1. TiBr4 adsorbed on Si(100)-(2×1), with one H on each dimer atom, coverage 0.85 per nm², intact: r2SCAN+rVV10 d_min(Ti_ads···H_surf), nonbonded 2.95 Å, largest Br-Ti bond length change, adsorbed minus free molecule 0.007 Å
2. TiCl4 adsorbed on Ge(110)-(1×1)-H with monolayer H termination of the top Ge atoms, intact molecule, surface coverage 0.74 nm^-2: r2SCAN+rVV10 d_min(Ti_ads···H_surf), nonbonded 3.06 Å, largest Ti-Cl bond length change, adsorbed minus free molecule 0.006 Å